Relaxed structures from a DFT study of Ag on Ga's site in Ga3AlP4 (P-43m)

They can include metastable forms and reference structures, such as a clean host or a free molecule. Learned potentials proposed many of the starting structures, and made any amorphous part.

A periodic cell (AgAl6Ga17P24, charge +2, net moment 2 μB), relaxed in DD-RSH-CAM:
48
Lattice="-5.4595 -5.4595 5.4595 -5.4595 5.4595 5.4595 -5.4595 0 -10.9189" pbc="T T T"
P -9.56 4.101 -6.816
P -6.892 1.29 -6.7
Ga -8.154 -2.694 -5.49
Al -5.398 -0.016 -5.43
Ga -8.215 2.764 -5.423
P -9.445 -4.157 -4.158
P -6.805 -1.366 -4.105
P -9.571 1.367 -4.09
P -4.084 1.357 -4.072
P -12.28 4.097 -4.096
Ag -10.949 -2.746 -2.751
Ga -8.169 0.009 -2.786
Ga -2.714 -0.017 -2.721
Ga -10.918 2.744 -2.729
Ga -5.444 2.718 -2.718
P -4.093 -1.363 -1.365
P -6.826 1.35 -1.358
P -12.28 1.371 -1.378
P -9.55 4.09 -1.358
P -9.492 -1.304 -1.292
Ga -8.171 -2.791 0.016
Al -10.976 0.016 0.012
Al -5.454 -0.009 -0.009
Al -0.036 -0.002 -0.004
Ga -8.183 2.721 -0.006
P -9.549 1.353 1.347
P -12.274 -1.371 1.378
P -6.83 -1.348 1.353
P -4.103 1.357 1.359
P -6.816 4.09 1.36
Ga -5.466 -2.733 2.719
Ga -8.192 -0.002 2.726
Ga -2.73 -0.006 2.702
Ga -10.903 2.722 2.738
Ga -5.461 2.73 2.721
Ga -13.621 -0.022 2.776
P -6.816 -4.091 4.094
P -4.111 -1.365 4.094
P -9.56 -1.35 4.095
P -12.254 1.357 4.101
P -6.83 1.37 4.086
Ga -8.201 -2.759 5.443
Al -5.43 0.039 5.425
Al -10.915 -0.011 5.47
Ga -8.191 2.73 5.459
P -6.895 -1.248 6.746
P -9.568 1.374 6.811
Ga -8.228 0.036 8.215

A periodic cell (AgAl6Ga17P24, charge +4), relaxed in DD-RSH-CAM with forces of up to 0.16 eV/Å left:
48
Lattice="-5.4595 -5.4595 5.4595 -5.4595 5.4595 5.4595 -5.4595 0 -10.9189" pbc="T T T"
P -7.059 1.174 -6.759
P -9.598 4.094 -6.736
Al -10.776 0.032 -5.462
Al -5.476 0.008 -5.454
Ga -8.143 -2.579 -5.443
Ga -8.222 2.716 -5.399
P -10.175 -3.494 -4.472
P -11.685 -1.967 -4.398
P -6.799 -1.33 -4.034
P -9.555 1.361 -4.013
Ga -2.796 -0.068 -2.813
Ga -8.045 0.143 -2.715
Ga -10.948 2.743 -2.733
Ga -13.938 0.282 -2.427
Ag -10.94 -2.693 -2.09
P -4.1 -1.372 -1.37
P -9.367 -1.135 -1.292
P -12.271 1.401 -1.285
P -6.733 1.46 -1.348
P -9.611 4.078 -1.341
Ga -8.193 -2.769 -0.011
Al -5.46 0.003 -0.042
Al -0.184 -0.027 -0.049
Ga -8.177 2.711 0.011
Al -10.897 0.051 0.058
P -9.574 -4.087 1.332
P -12.233 -1.388 1.335
P -6.842 -1.326 1.31
P -9.512 1.364 1.394
P -4.158 1.367 1.368
P -6.821 4.078 1.352
Ga -5.531 -2.762 2.634
Ga -2.803 -0.051 2.616
Ga -8.144 0.004 2.748
Ga -10.876 2.716 2.725
Ga -5.502 2.73 2.746
Ga -10.814 -2.698 2.759
Ga -13.39 -0.283 2.996
P -6.894 -4.139 3.954
P -4.144 -1.406 4.016
P -9.475 -1.327 4.147
P -12.245 1.378 4.103
P -6.785 1.316 4.157
Ga -8.232 -2.862 5.417
Ga -8.173 2.728 5.411
Al -10.912 -0.041 5.475
P -9.543 1.365 6.767
P -6.857 4.062 6.82

A periodic cell (AgAl6Ga17P24, charge +4), relaxed in DD-RSH-CAM with forces of up to 0.14 eV/Å left:
48
Lattice="-5.4595 -5.4595 5.4595 -5.4595 5.4595 5.4595 -5.4595 0 -10.9189" pbc="T T T"
P -6.827 -1.365 -9.541
P -9.588 4.066 -6.755
P -6.99 1.267 -6.633
Ga -8.111 -2.547 -5.498
Al -10.754 0.088 -5.531
Al -5.466 0.004 -5.38
Ga -8.251 2.743 -5.329
P -11.643 -1.986 -4.681
P -10.155 -3.477 -4.637
P -4.121 1.364 -4.074
P -6.81 -1.355 -4.011
P -9.582 1.344 -3.988
Ga -2.792 -0.092 -2.815
Ga -8.161 0.016 -2.687
Ga -10.951 2.745 -2.713
Ga -5.423 2.723 -2.679
Ag -10.946 -2.705 -2.408
Ga -13.932 0.27 -2.424
P -6.794 -4.069 -1.299
P -4.095 -1.372 -1.343
P -12.266 1.385 -1.289
P -6.805 1.374 -1.339
P -9.633 4.08 -1.304
P -9.447 -1.225 -1.148
Al -0.174 -0.049 -0.092
Al -5.451 -0.003 -0.013
Ga -8.193 2.685 0.015
Ga -8.175 -2.773 0.09
Al -10.946 0.045 0.116
P -4.119 1.391 1.345
P -6.83 4.06 1.336
P -12.281 -1.373 1.4
P -6.807 -1.328 1.359
P -9.535 1.365 1.414
Ga -2.684 0.091 2.624
Ga -5.464 -2.73 2.659
Ga -8.155 0.002 2.746
Ga -5.491 2.729 2.719
Ga -10.885 2.709 2.774
Ga -13.408 -0.265 3.07
P -6.873 -4.163 3.911
P -4.052 -1.311 3.97
P -9.522 -1.332 4.11
P -6.795 1.346 4.133
Ga -8.257 -2.872 5.319
Ga -8.159 2.745 5.441
Al -10.907 -0.044 5.493
P -9.526 1.359 6.776

A periodic cell (AgAl6Ga17P24, charge +3, net moment 1 μB), relaxed in DD-RSH-CAM:
48
Lattice="-5.4595 -5.4595 5.4595 -5.4595 5.4595 5.4595 -5.4595 0 -10.9189" pbc="T T T"
P -6.953 1.339 -6.725
Ga -8.133 -2.689 -5.539
Al -10.879 -0.009 -5.481
Al -5.405 0.015 -5.464
Ga -8.263 2.774 -5.405
P -9.453 -4.116 -4.205
P -6.808 -1.358 -4.135
P -9.59 1.347 -4.079
P -4.098 1.36 -4.076
Ga -8.17 -0.009 -2.79
Ag -10.927 -2.776 -2.735
Ga -2.737 -0.035 -2.739
Ga -10.929 2.746 -2.738
Ga -5.471 2.702 -2.72
P -4.104 -1.378 -1.374
P -12.269 1.347 -1.399
P -6.849 1.342 -1.362
P -9.566 4.103 -1.377
P -9.484 -1.323 -1.286
Ga -8.16 -2.809 0.023
Al -10.978 -0.002 0.01
Al -5.474 -0.028 -0.027
Al -0.071 0.014 -0.017
Ga -8.202 2.723 -0.018
P -6.831 -1.356 1.35
P -9.547 1.34 1.338
P -4.152 1.353 1.349
P -12.295 -1.369 1.379
P -1.371 -1.357 1.358
P -6.831 4.076 1.36
Ga -5.467 -2.753 2.696
Ga -8.202 -0.022 2.721
Ga -2.751 0.005 2.666
Ga -10.907 2.719 2.709
Ga -5.49 2.714 2.733
Ga -13.641 0.003 2.771
P -6.837 -4.095 4.059
P -9.574 -1.36 4.092
P -4.104 -1.368 4.067
P -6.848 1.333 4.11
P -12.249 1.358 4.09
P -4.135 4.101 4.114
Ga -8.237 -2.809 5.415
Al -10.93 -0.026 5.467
Ga -8.195 2.722 5.456
P -6.924 -1.33 6.741
P -9.556 1.348 6.799
Ga -8.231 -0.003 8.224

A periodic cell (AgAl6Ga17P24), relaxed in DD-RSH-CAM:
48
Lattice="-5.4595 -5.4595 5.4595 -5.4595 5.4595 5.4595 -5.4595 0 -10.9189" pbc="T T T"
P -6.806 -1.314 -9.541
Ga -8.178 0.067 -8.181
P -9.518 -1.35 -6.823
P -6.937 1.442 -6.703
Ga -8.073 -2.716 -5.546
Al -5.454 0.064 -5.472
Al -10.918 -5.391 -5.447
Ga -8.301 2.751 -5.377
P -9.437 -4.017 -4.212
P -6.783 -1.347 -4.115
P -9.61 1.31 -4.051
P -4.087 1.363 -4.078
Ga -5.496 2.723 -2.752
Ag -10.917 -2.77 -2.729
Ga -13.633 -0.063 -2.741
Ga -8.204 -0.066 -2.724
Ga -2.726 -0.017 -2.729
Ga -10.916 2.749 -2.73
P -12.222 1.309 -1.412
P -6.843 1.343 -1.377
P -9.565 4.145 -1.378
P -9.462 -1.442 -1.257
P -4.087 -1.366 -1.344
Al -10.901 -0.056 -0.009
Al -5.47 -0.001 -0.001
Ga -8.205 2.74 -0.028
Ga -8.106 -2.754 0.082
P -9.556 1.354 1.341
P -6.827 4.091 1.347
P -12.314 -1.351 1.366
P -6.776 -1.356 1.408
P -4.122 1.366 1.352
Ga -8.188 0.008 2.73
Ga -13.651 0.068 2.721
Ga -10.896 2.733 2.729
Ga -5.478 2.73 2.732
Ga -5.418 -2.735 2.751
P -6.827 -4.093 4.079
P -9.599 -1.356 4.054
P -12.252 1.367 4.109
P -6.818 1.352 4.12
P -4.136 4.114 4.113
Ga -8.268 -2.754 5.378
Al -5.473 -0.059 5.471
Al -10.907 0 5.463
Ga -8.168 2.742 5.486
P -6.917 -1.442 6.722
P -9.532 1.347 6.835

A periodic cell (AgAl6Ga17P24), relaxed in DD-RSH-CAM:
48
Lattice="-5.4595 -5.4595 5.4595 -5.4595 5.4595 5.4595 -5.4595 0 -10.9189" pbc="T T T"
P -6.808 -1.33 -9.548
Ga -8.194 0.02 -8.176
P -9.546 -1.375 -6.821
P -6.927 1.383 -6.743
Ga -8.12 -2.732 -5.506
Al -10.9 -0.021 -5.456
Al -5.473 0.037 -5.476
Al -10.901 -5.42 -5.443
Ga -8.254 2.731 -5.415
P -9.447 -4.076 -4.174
P -6.789 -1.365 -4.111
P -9.589 1.347 -4.067
P -4.092 1.351 -4.099
Ga -8.167 -0.01 -2.756
Ag -10.916 -2.79 -2.729
Ga -13.668 -0.008 -2.708
Ga -2.727 -0.009 -2.729
Ga -10.916 2.746 -2.729
Ga -5.461 2.722 -2.744
P -4.089 -1.367 -1.352
P -12.244 1.346 -1.394
P -6.821 1.361 -1.368
P -9.564 4.131 -1.37
P -9.466 -1.33 -1.295
Ga -8.15 -2.753 0.032
Al -10.933 -0.019 0
Al -5.462 -0.003 -0.004
Ga -8.201 2.738 -0.02
P -12.288 -1.376 1.363
P -6.804 -1.357 1.375
P -9.557 1.355 1.351
P -4.11 1.352 1.355
P -6.826 4.091 1.355
Ga -5.453 -2.736 2.743
Ga -13.638 0.021 2.716
Ga -8.187 0.004 2.73
Ga -10.908 2.726 2.736
Ga -5.466 2.724 2.724
P -6.822 -4.106 4.099
P -9.572 -1.357 4.085
P -12.264 1.353 4.105
P -6.816 1.353 4.11
P -4.128 4.096 4.11
Ga -8.224 -2.752 5.427
Al -10.914 -0.003 5.466
Ga -8.172 2.739 5.478
P -6.91 -1.332 6.759
P -9.555 1.363 6.826

A periodic cell (AgAl6Ga17P24, charge +1, net moment 1 μB), relaxed in DD-RSH-CAM with forces of up to 0.21 eV/Å left:
48
Lattice="-5.4595 -5.4595 5.4595 -5.4595 5.4595 5.4595 -5.4595 0 -10.9189" pbc="T T T"
P -6.812 -1.34 -9.564
P -6.972 1.288 -6.678
Ga -8.137 -2.698 -5.508
Al -5.413 0.003 -5.44
Ga -8.254 2.786 -5.406
P -9.456 -4.122 -4.197
P -6.808 -1.357 -4.1
P -9.584 1.359 -4.078
Ga -8.177 0.008 -2.759
Ag -10.939 -2.854 -2.713
Ga -13.662 0.014 -2.707
Ga -2.722 -0.007 -2.734
Ga -10.922 2.755 -2.732
P -4.084 -1.358 -1.359
P -12.26 1.364 -1.386
P -6.825 1.364 -1.373
P -9.552 4.12 -1.379
P -9.501 -1.324 -1.306
Ga -8.158 -2.755 0.018
Al -10.939 0.015 0.004
Al -5.465 -0.001 -0.019
Ga -8.191 2.74 -0.02
P -9.548 1.368 1.347
P -4.117 1.367 1.344
P -9.544 -4.09 1.374
P -12.274 -1.353 1.365
P -6.816 -1.344 1.361
P -6.826 4.096 1.35
Ga -10.919 -2.729 2.725
Ga -5.461 -2.725 2.717
Ga -13.625 0.021 2.74
Ga -8.191 0.009 2.725
Ga -2.754 0.002 2.683
Ga -10.895 2.735 2.734
Ga -5.472 2.732 2.716
P -6.821 -4.09 4.081
P -4.1 -1.359 4.091
P -9.565 -1.348 4.085
P -12.259 1.371 4.098
P -6.826 1.365 4.096
P -4.116 4.104 4.088
Al -5.471 -5.439 5.439
Ga -8.212 -2.755 5.424
Al -5.444 0.01 5.445
Al -10.914 0.002 5.465
Ga -8.181 2.737 5.464
P -6.889 -1.322 6.764
P -9.552 1.369 6.819

A periodic cell (AgAl6Ga17P24, charge +1, net moment 3 μB), relaxed in DD-RSH-CAM:
48
Lattice="-5.4595 -5.4595 5.4595 -5.4595 5.4595 5.4595 -5.4595 0 -10.9189" pbc="T T T"
P -6.904 1.285 -6.751
Ga -8.169 -2.7 -5.48
Al -5.428 -0.01 -5.45
Ga -8.21 2.756 -5.446
P -9.483 -4.168 -4.168
P -6.816 -1.358 -4.099
P -9.564 1.367 -4.095
Ga -8.162 0.03 -2.756
Ag -10.923 -2.731 -2.728
Ga -5.454 -2.728 -2.725
Ga -2.73 -0.001 -2.737
Ga -10.918 2.742 -2.734
P -4.095 -1.355 -1.367
P -12.273 1.371 -1.37
P -6.807 1.374 -1.362
P -9.553 4.092 -1.359
P -9.482 -1.282 -1.296
Ga -8.166 -2.747 0.011
Al -10.938 0.028 0.014
Al -5.457 0.001 -0.011
Al -0.036 -0.01 -0.015
Ga -8.183 2.728 -0.002
P -9.554 -4.093 1.356
P -12.266 -1.366 1.356
P -6.813 -1.349 1.358
P -9.549 1.369 1.366
P -4.104 1.363 1.355
P -6.821 4.103 1.355
Ga -10.904 -2.729 2.728
Ga -5.469 -2.73 2.725
Ga -8.185 0 2.724
Ga -2.75 -0.02 2.697
Ga -5.467 2.732 2.714
Ga -13.63 -0.021 2.754
P -6.824 -4.095 4.089
P -4.113 -1.363 4.099
P -9.562 -1.345 4.091
P -12.271 1.361 4.094
P -6.825 1.37 4.089
P -4.106 4.1 4.093
Ga -8.209 -2.746 5.434
Al -5.441 0.028 5.44
Al -10.921 0 5.46
Ga -8.196 2.728 5.451
P -6.897 -1.283 6.748
P -9.57 1.371 6.812
P -6.828 4.091 6.812
Ga -8.215 0.03 8.208
